First-principles data

Crystal & Space group & System & Theory & Remark & Ionisation energy [eV] \\
\hline
tetragonal ScGeTaO$_{6}$(100) slab & P4$_{2}$nm & d$_{slab}$ = 7.0 Å & r²SCAN & - & 7.90 \\
tetragonal Al$_{5}$P$_{2}$Sb$_{3}$(100) slab & I$\bar{4}$m2 & d$_{slab}$ = 8.3 Å & DFT-LDA & - & 5.04 \\
tetragonal Ag$_{3}$AsS$_{4}$(100) slab & I$\bar{4}$2m & d$_{slab}$ = 5.6 Å & DFT-LDA & - & 5.89 \\
trigonal Pb$_{2}$Sn$_{4}$S$_{3}$Se$_{3}$(10$\bar{1}$0) slab & P$\bar{3}$m1 & d$_{slab}$ = 3.6 Å & DFT-LDA & - & 4.68 \\
monoclinic MgAu$_{2}$F$_{8}$ & C2/m & atomically thin sheet, 2L & HISS+SOC & - & 10.10 \\
monoclinic ScPb$_{2}$BiO$_{6}$(010) slab & P2$_{1}$/c & d$_{slab}$ = 5.8 Å & N12 & - & 4.98 \\
trigonal NaAgCdSe$_{2}$(11$\bar{2}$0) slab & P3m1 & d$_{slab}$ = 6.5 Å & r²SCAN & - & 5.04 \\
monoclinic Ga$_{2}$Al$_{5}$N$_{7}$(001) slab & C2/m & d$_{slab}$ = 12.8 Å & HSE12s & - & 5.71 \\
tetragonal Zn$_{3}$SSe$_{2}$(100) slab & I$\bar{4}$m2 & d$_{slab}$ = 3.9 Å & r²SCAN+D4 & - & 6.06 \\
cubic Cs$_{2}$PoI$_{6}$(111) slab & Fm$\bar{3}$m & d$_{slab}$ = 6.8 Å & GGA-PBEsol & - & 5.85 \\
rhombohedral TiP$_{2}$S$_{6}$ & R3 & atomically thin sheet, 1L nanosheet & HSE06+D3 & - & 7.05 \\
CsAgCl2 & - & (001) film, about 11 Å thick, with Cu for the outermost Ag & PBEsol+D3 & - & 3.95 \\
MgMn2Cl6 & C2/m & sheet, 1 layer & r²SCAN+rVV10 & not the ground state & 6.89 \\
orthorhombic B$_{2}$NP(100) slab & Pmn2$_{1}$ & d$_{slab}$ = 12.9 Å & r²SCAN+D3(BJ)-ATM & - & 5.17 \\
rhombohedral InSbGeTe$_{4}$ & R3m & atomically thin sheet, 1L nanosheet & DFT-LDA & doubtful & 5.43 \\
monoclinic KSnH(010) slab & P2$_{1}$/m & d$_{slab}$ = 9.2 Å & r²SCAN+SOC & - & 3.14 \\